Simulation summary

| formula | system | method | length of the shortest adsorbate-to-surface Br-Cu bond [Å] |
|---|---|---|---|
| BrF3 adsorbed on bare Cu(111) | coverage 1.14 per nm², reacted: split into Br (on Cu) and 3 × F (on Cu), 3 Br-F bonds opened | rev-vdW-DF2 | 2.48 |